[r2SCAN+rVV10] bare Ru(0001) surface, reaction Ru(C6H6)(chd) → Ru(chd)* + C6H6* (Ru(C6H6)(chd) = (benzene)(1,3-cyclohexadiene)ruthenium), 1.01 nm² cell (remark: crowded by its periodic images; the saddle covers only part of the step): smallest of the 6 scissile ruthenium–carbon bond distances at the transition state = 3.04 Å, longest of the 6 scissile Ru–C bond lengths in the TS geometry = 5.39 Å, lower bound on ν_imag of the transition state = 102 cm^-1
[r2SCAN+rVV10] bare Mo(110) surface, reaction RuCp2 → Ru(C5H5)* + C5H5* (RuCp2 = bis(cyclopentadienyl)ruthenium), 1.12 nm² cell (remark: crowded by its periodic images): smallest of the 5 scissile ruthenium–carbon bond distances at the transition state = 2.60 Å, longest of the 5 scissile Ru–C bond lengths in the TS geometry = 4.99 Å, lower bound on ν_imag of the transition state = 53 cm^-1
[r2SCAN+rVV10] bare W(110) surface, reaction Ru(tmm)(CO)3 → Ru(tmm)(CO)2* + CO* (Ru(tmm)(CO)3 = tricarbonyl(trimethylenemethane)ruthenium), 1.13 nm² cell: Ru–C separation at the saddle point for the bond that breaks = 2.66 Å, lower bound on ν_imag of the transition state = 164 cm^-1